Calculated properties

Ga₃O₃(AsO₄) [R3m] was studied in HSE06 with spin-orbit coupling, where its valley splitting at the valence band maximum (HSE06) equals 0.000 meV, its Rashba contribution to the spin texture at the conduction band edge (HSE06) equals 0.00 % and its relative weight of the Rashba component in the HSE06 valence-band-edge spin texture equals 0.00 %.

Within HSE06 with spin-orbit coupling, KP [P212121] is found to have a valley splitting at the valence band maximum (HSE06) of 0.000 meV, a Rashba contribution to the spin texture at the conduction band edge (HSE06) of 0.00 % and a relative weight of the Rashba component in the HSE06 valence-band-edge spin texture of 0.00 %.

Within HSE06 with spin-orbit coupling, Sr₃CaN₂Cl₂ [Cm] is found to have a valley splitting at the valence band maximum (HSE06) of 0.000 meV, a Rashba contribution to the spin texture at the conduction band edge (HSE06) of 0.00 % and a relative weight of the Rashba component in the HSE06 valence-band-edge spin texture of 0.00 %.